Simulation summary

Task: estimate the DFT (r2SCAN) result for the 12 O atoms (those within 4 Å of the defect) at an O vacancy holding one H (charge +1; as H on metal; the missing O was bonded to 1 In and 2 Ga; nearest metals Ga at 1.9 Å, In at 2.3 Å, Ga at 2.8 Å, In at 3.5 Å and In at 3.6 Å) in amorphous oxide of In and Ga in the atomic ratio 1:1 (remark: not checked against measurements; a learned potential made the glass; without the cell's charged background, about 0.2 eV higher per unit of positive charge).
Answer: mean initial-state O 1s binding-energy shift (relative to the same atoms without the defect) -0.06 eV

Task: estimate the DFT (r2SCAN) result for the 18 O atoms (those within 4 Å of the defect) at an O vacancy with one H 2.8 Å away (charge -1; as H on metal; the missing O was bonded to 4 In; the metals nearest to the vacant site are In at 1.8 Å, In at 2.1 Å, In at 2.1 Å, In at 2.6 Å and In at 3.7 Å) in In2O3 in the amorphous state (remark: not checked against measurements; a learned potential made the glass; it may ionize in a larger cell; metals trap two of the electrons, and in HSE06 such forms are almost never as stable as charge +1; without the cell's charged background, about 0.2 eV higher per unit of positive charge).
Answer: mean initial-state O 1s binding-energy shift (relative to the same atoms without the defect) 0.01 eV

Task: estimate the DFT (r2SCAN) result for the 10 O atoms (those within 4 Å of the defect) at an O vacancy (charge +2; the missing O was bonded to 1 Ga and 2 Zn; nearest metals Zn at 2.0 Å, Ga at 2.0 Å, Zn at 2.2 Å, Ga at 3.2 Å and Zn at 3.2 Å) in amorphous oxide of Ga and Zn in the atomic ratio 1:2 (remark: not checked against measurements; a learned potential made the glass; includes a lasting rearrangement of the glass; without the cell's charged background, about 0.2 eV higher per unit of positive charge).
Answer: mean initial-state O 1s binding-energy shift (relative to the same atoms without the defect) 0.15 eV

Q: What does DFT (r2SCAN) give for the 18 non-hydroxyl O atoms (those within 4 Å of the defect) at an O vacancy holding two H (charge +2; as one H on metal and a hydroxyl; the missing O was bonded to 2 In and 1 Ga; nearest metals Ga at 1.9 Å, In at 2.2 Å, In at 2.2 Å, In at 3.4 Å and In at 3.7 Å) in amorphous oxide of In and Ga in the atomic ratio 2:1 (remark: not checked against measurements; a learned potential made the glass; without the cell's charged background, about 0.2 eV higher per unit of positive charge)?
A: The mean initial-state O 1s binding-energy shift (relative to the same atoms without the defect) is 0.15 eV.

Q: What does DFT (r2SCAN) give for the 10 non-hydroxyl O atoms (those within 4 Å of the defect) at interstitial H (charge -1; as a hydroxyl; nearest metals In at 2.6 Å, Zn at 2.7 Å, In at 2.7 Å, Zn at 2.9 Å and Zn at 2.9 Å) in amorphous oxide of In and Zn in the atomic ratio 1:3 (remark: not checked against measurements; a learned potential made the glass; it may ionize in a larger cell; metals trap two of the electrons, and in HSE06 such forms are almost never as stable as charge +1; includes a lasting rearrangement of the glass; without the cell's charged background, about 0.2 eV higher per unit of positive charge)?
A: The mean initial-state O 1s binding-energy shift (relative to the same atoms without the defect) is -0.04 eV.

Task: estimate the DFT (r2SCAN) result for the 13 O atoms (those within 4 Å of the defect) at an O vacancy holding one H (charge -1; as H on metal; the missing O was bonded to 3 In; nearest metals In at 1.8 Å, In at 2.2 Å, In at 2.2 Å, In at 2.9 Å and In at 3.6 Å) in amorphous multicomponent oxide with In, Ga and Zn cations in a mole ratio of 10:1:1 (remark: not checked against measurements; a learned potential made the glass; it may ionize in a larger cell; metals trap two of the electrons, and in HSE06 such forms are almost never as stable as charge +1; without the cell's charged background, about 0.2 eV higher per unit of positive charge).
Answer: mean initial-state O 1s binding-energy shift (relative to the same atoms without the defect) -0.16 eV

Q: What does DFT (r2SCAN) give for the 12 O atoms (those within 4 Å of the defect) at an O vacancy (charge 0; the missing O was bonded to 1 In and 3 Zn; nearest metals Zn at 1.7 Å, Zn at 1.7 Å, Zn at 1.7 Å, In at 2.5 Å and In at 3.4 Å) in amorphous oxide of In and Zn in the atomic ratio 1:5 (remark: not checked against measurements; a learned potential made the glass)?
A: The mean initial-state O 1s binding-energy shift (relative to the same atoms without the defect) is 0.05 eV.

Q: What does DFT (r2SCAN) give for the 11 O atoms (those within 4 Å of the defect) at an O vacancy (charge +2; the missing O was bonded to 1 In, 1 Ga and 2 Zn; nearest metals Ga at 2.2 Å, Zn at 2.2 Å, Zn at 2.3 Å, In at 2.5 Å and Zn at 2.9 Å) in amorphous multicomponent oxide with In, Ga and Zn cations in a mole ratio of 1:3:6 (remark: not checked against measurements; a learned potential made the glass; without the cell's charged background, about 0.2 eV higher per unit of positive charge)?
A: The mean initial-state O 1s binding-energy shift (relative to the same atoms without the defect) is 0.29 eV.

Q: What does DFT (r2SCAN) give for the 96 O atoms in amorphous multicomponent oxide with In, Ga and Zn cations in a mole ratio of 1:3:2 (no defects, quench #6) (remark: not checked against measurements; a learned potential made the glass)?
A: The mean initial-state O 1s binding-energy shift (of the 21 bonded to 2 Ga and 1 Zn, relative to the mean of all) is 0.04 eV, the mean initial-state O 1s binding-energy shift (of the 7 bonded to 2 Ga and 2 Zn, relative to the mean of all) is 0.45 eV, the mean initial-state O 1s binding-energy shift (of the 8 bonded to 3 Ga, relative to the mean of all) is 0.04 eV, the mean initial-state O 1s binding-energy shift (of the 4 bonded to 1 Ga and 2 Zn, relative to the mean of all) is -0.27 eV, the mean initial-state O 1s binding-energy shift (of the 4 bonded to 1 Ga and 3 Zn, relative to the mean of all) is -0.12 eV and the mean initial-state O 1s binding-energy shift (of the 3 bonded to 2 In and 2 Ga, relative to the mean of all) is 0.25 eV.

Task: estimate the DFT (r2SCAN) result for the 11 non-hydroxyl O atoms (those within 4 Å of the defect) at interstitial H (charge +1; as a hydroxyl; nearest metals Zn at 2.3 Å, Zn at 2.3 Å, Zn at 2.5 Å, Zn at 2.6 Å and Zn at 2.6 Å) in amorphous oxide of Ga and Zn in the atomic ratio 1:5 (remark: not checked against measurements; a learned potential made the glass; without the cell's charged background, about 0.2 eV higher per unit of positive charge).
Answer: mean initial-state O 1s binding-energy shift (relative to the same atoms without the defect) 0.12 eV

Task: estimate the DFT (r2SCAN) result for the 13 non-hydroxyl O atoms (those within 4 Å of the defect) at interstitial H (charge -1; as a hydroxyl; nearest metals Ga at 2.4 Å, Ga at 2.6 Å, Zn at 2.6 Å, Ga at 2.7 Å and Zn at 2.9 Å) in amorphous oxide of Ga and Zn in the atomic ratio 5:1 (remark: not checked against measurements; a learned potential made the glass; metals trap two of the electrons; includes a lasting rearrangement of the glass; without the cell's charged background, about 0.2 eV higher per unit of positive charge).
Answer: mean initial-state O 1s binding-energy shift (relative to the same atoms without the defect) 0.11 eV

Q: What does DFT (r2SCAN) give for the 13 non-hydroxyl O atoms (those within 4 Å of the defect) at interstitial H (charge +1; as a hydroxyl; nearest metals In at 2.7 Å, In at 2.7 Å, In at 2.8 Å, In at 2.9 Å and In at 3.0 Å) in amorphous In-Ga oxide (In:Ga = 3:1) (remark: not checked against measurements; a learned potential made the glass; includes a lasting rearrangement of the glass; without the cell's charged background, about 0.2 eV higher per unit of positive charge)?
A: The mean initial-state O 1s binding-energy shift (relative to the same atoms without the defect) is -0.01 eV.

Q: What does DFT (r2SCAN) give for the 11 O atoms (those within 4 Å of the defect) at interstitial H (charge -1; as H on metal; nearest metals Zn at 1.7 Å, In at 2.1 Å, In at 2.2 Å, In at 3.0 Å and In at 3.0 Å) in amorphous oxide of In and Zn in the atomic ratio 2:1 (remark: not checked against measurements; a learned potential made the glass; usually not the lowest form at this charge; without the cell's charged background, about 0.2 eV higher per unit of positive charge)?
A: The mean initial-state O 1s binding-energy shift (relative to the same atoms without the defect) is -0.10 eV.

Task: estimate the DFT (r2SCAN) result for the 12 O atoms (those within 4 Å of the defect) at an O vacancy holding one H (charge -1; as H on metal; the missing O was bonded to 1 In and 3 Zn; nearest metals Zn at 1.7 Å, In at 1.8 Å, Zn at 2.2 Å, Zn at 2.5 Å and Zn at 3.5 Å) in amorphous multicomponent oxide with In, Ga and Zn cations in a mole ratio of 1:1:2 (remark: not checked against measurements; a learned potential made the glass; it may ionize in a larger cell; metals trap two of the electrons, and in HSE06 such forms are almost never as stable as charge +1; without the cell's charged background, about 0.2 eV higher per unit of positive charge).
Answer: mean initial-state O 1s binding-energy shift (relative to the same atoms without the defect) 0.01 eV

Q: What does DFT (r2SCAN) give for the 19 O atoms (those within 4 Å of the defect) at an O vacancy with one H 2.0 Å away (charge -1; as H on metal; the missing O was bonded to 3 In and 1 Zn; the metals nearest to the vacant site are Zn at 1.5 Å, In at 2.0 Å, In at 2.3 Å, In at 2.8 Å and In at 3.0 Å) in amorphous oxide of In and Zn in the atomic ratio 1:1 (remark: not checked against measurements; a learned potential made the glass; it may ionize in a larger cell; metals trap two of the electrons, and in HSE06 such forms are almost never as stable as charge +1; without the cell's charged background, about 0.2 eV higher per unit of positive charge)?
A: The mean initial-state O 1s binding-energy shift (relative to the same atoms without the defect) is -0.11 eV.

Q: What does DFT (r2SCAN) give for the 19 O atoms (those within 4 Å of the defect) at an O vacancy with one H 4.1 Å away (charge -1; as H on metal; the missing O was bonded to 2 Ga and 1 Zn; the metals nearest to the vacant site are Zn at 1.3 Å, Ga at 1.4 Å, Ga at 2.5 Å, Ga at 3.3 Å and Ga at 3.7 Å) in amorphous Ga-Zn oxide (Ga:Zn = 2:1) (remark: not checked against measurements; a learned potential made the glass; metals trap two of the electrons; includes a lasting rearrangement of the glass; without the cell's charged background, about 0.2 eV higher per unit of positive charge)?
A: The mean initial-state O 1s binding-energy shift (relative to the same atoms without the defect) is -0.17 eV.